Simulation summary

1. Hf₂ZrTiS₄Se₄ (space group C2/m): r²SCAN+D3(BJ) (remark: doubtful: the cell and its end members may not have kept one structure) formation energy referenced to the P2/m phases of HfZrS₂Se₂ and HfTiS₂Se₂ 5.662 meV per atom